With r²SCAN+rVV10, we obtain for a slab model of the orthorhombic Pca21 ZrO2 (101) surface (free-standing, 8 cation layers) (P ∥ c, 3 NH3(ads) per face, 37 Å² cell) (remark: not checked against measurements; it may have no barrier to the lower form; sensitive to the arrangement of H; only metastable; the k-mesh can miss a band edge) a bulk-referenced electron affinity (positive polarization face) of -0.19 eV and a depth of the bulk conduction band minimum below the vacuum level of the negative polar face of 1.68 eV.
With r²SCAN+rVV10, we obtain for a slab model of the orthorhombic Pca21 Hf0.5Zr0.5O2 (001) surface (free-standing, 12 cation layers) (polarization along the c axis, alternating Hf/Zr layers, per 26 Å² surface cell: 2 adsorbed H2O per side, 1 H⁺ moved from the positive to the negative side) (remark: not checked against measurements; sensitive to the arrangement of H; the k-mesh can miss a band edge) a bulk-referenced electron affinity (positive polarization face) of 1.66 eV and a depth of the bulk conduction band minimum below the vacuum level of the negative polar face of 0.65 eV.
With HSE06 on r²SCAN+rVV10 geometries, we obtain for a free-standing HfO2 slab (parent phase: non-polar orthorhombic Pbcn, orientation: (100), cation layers: 6) (Miller indices referred to a 4.9 × 5.7 × 5.2 Å cell, 1 H2O adsorbed per 30 Å² surface cell on each side) (remark: not checked against measurements; sensitive to the arrangement of H; the k-mesh can miss a band edge) an EA (bulk band edge, mean of both faces) of 1.81 eV.